DFT-r2SCAN gives SrCm2O4 (Cmcm) a formation energy of -3.3 eV/atom.